DFT results

When Tm₂CoIn₈ [P4/mmm, tetragonal] is calculated with PBEsol, the direction-averaged CLTE (PBEsol, full QHA, T = 300 K) is 17.6 ppm/K and the absolute ratio of negative- to positive-Grüneisen mode contributions to thermal expansion at 300 K (PBEsol) is 0.00 %. We ran PBEsol on MoCoSi [Pnma, orthorhombic] and found that its direction-averaged CLTE (PBEsol, full QHA, T = 300 K) is 7.4 ppm/K and its absolute ratio of negative- to positive-Grüneisen mode contributions to thermal expansion at 300 K (PBEsol) is 0.00 %. We ran PBEsol on U₂RhC₂ [I4/mmm, tetragonal] and found that its direction-averaged CLTE (PBEsol, full QHA, T = 300 K) is 6.9 ppm/K and its absolute ratio of negative- to positive-Grüneisen mode contributions to thermal expansion at 300 K (PBEsol) is 1 %. We ran PBEsol on ZrSiO₄ [I4₁/amd, tetragonal] and found that its direction-averaged CLTE (PBEsol, full QHA, T = 300 K) is 2.8 ppm/K, its absolute ratio of negative- to positive-Grüneisen mode contributions to thermal expansion at 300 K (PBEsol) is 18 %, its minimum principal thermal expansion coefficient at 300 K (PBEsol) is 2.0 ppm/K and its highest principal thermal expansivity at 300 K calculated with the PBEsol functional is 4.5 ppm/K. When it is measured, the linear thermal expansion coefficient is 4.5 10⁻⁶/K (zircon, 293 to 1273 K). When FeCo7 [Fm-3m] is calculated with PBEsol, the direction-averaged CLTE (PBEsol, full QHA, T = 300 K) is 10.9 ppm/K and the absolute ratio of negative- to positive-Grüneisen mode contributions to thermal expansion at 300 K (PBEsol) is 0.00 %. We ran PBEsol on Pm3Er [P63/mmc] and found that its direction-averaged CLTE (PBEsol, full QHA, T = 300 K) is 7.1 ppm/K and its absolute ratio of negative- to positive-Grüneisen mode contributions to thermal expansion at 300 K (PBEsol) is 6 %. When Mg₂Co₅B₄ [Pbam, orthorhombic] is calculated with PBEsol, the direction-averaged CLTE (PBEsol, full QHA, T = 300 K) is 9.4 ppm/K and the absolute ratio of negative- to positive-Grüneisen mode contributions to thermal expansion at 300 K (PBEsol) is 0.00 %.